elementary step Si2Cl6* → SiCl2SiCl3* + Cl* over Co/Si-terminated CoSi(100) with 20.5 Co adatoms per nm², A = 1.17 nm²; r2SCAN+rVV10//rev-vdW-DF2 (remark: the same calculation in rev-vdW-DF2 missed its lab check on clean surfaces' barriers; the energy of spin polarization is rev-vdW-DF2's; it may split as it lands; the slab's lower magnetic state isn't used; further bonds break past the saddle); barrier height from the adsorbed reactant to the transition state 0.14 eV
the reaction Ru(CH3)Cp(CO)2* → Ru(CH3)Cp(CO)* + CO* on Ru(0001) precovered with 6.3 CH3 per nm², 1.59 nm² cell; RPBE//rev-vdW-DF2 (remark: the layer rearranges into a higher form than its reference, and a lower one may exist; the search may have missed a lower arrangement of the layer; the reactant is unbound in this method, so this means little); barrier height from the adsorbed reactant to the transition state 0.22 eV
reaction Ir(CH2CHCHCH2)(Cp)* → Ir(CH2CHCCH2)(Cp)* + H* on Ir(111) precovered with 1.9 (Cp) per nm², A = 1.61 nm²; optB88-vdW//rev-vdW-DF2 (remark: the same calculation in rev-vdW-DF2 missed its lab check on clean surfaces' barriers; the layer has a lower arrangement that the search missed); barrier height from the adsorbed reactant to the transition state 0.44 eV
AlH(CH3)2* dissociation to Al(CH3)2* and H* on the Al/Co-terminated CoAl(110) surface at a preadsorbed CH2CHCH2 coverage of 3.3 nm⁻², A = 0.91 nm²; RPBE//rev-vdW-DF2; barrier height from the adsorbed reactant to the transition state 0.18 eV; reverse activation energy relative to the separately adsorbed products 0.56 eV; apparent activation energy relative to the gas-phase reactant -0.98 eV; TS energy shift, covered minus clean surface, gas-referenced 0.81 eV